Crystal & Space group & System & Theory & Remark & Energy of formation [eV] \\
\hline
PbGe₇ & No. 156 & neutral fluorine interstitial (Fᵢ), 32-site supercell, μ_Ge at the Ge-rich limit & DFT (PBEsol) & doubtful: it includes the strain energy of another functional's geometry & -2.5 \\